First-principles data

LiBaAs (P63/mmc) was studied in r²SCAN, where its density equals 4.44 g/cm³, its energy relative to competing phases equals -48 meV/atom and its cohesive energy (E$_{coh}$) equals 3.35 eV/atom.